{"compound": "monoclinic ordered Al0.5Ga1.5P0.5Sb0.5Bi", "space_group": "Cm, no. 8", "method": "PBE", "remark": "doubtful: it includes the strain energy of another functional's geometry", "mixing energy relative to Ga4PBi2Sb and Al4PBi2Sb in the I-42m structure [meV/atom]": 1.914}